DFT results

| crystal | system | method | d(C–N) for the 4th closest N atom among the neighbours of C and of its initial site [angstrom] | C–N stretching force constant for the 4th nearest N among the neighbors of C and of its initial site [eV/Å²] |
|---|---|---|---|---|
| cubic boron nitride | C_B, q = -1, C displaced from the lattice site after relaxation | DFT (PBEsol) | 2.33 | 1.0 |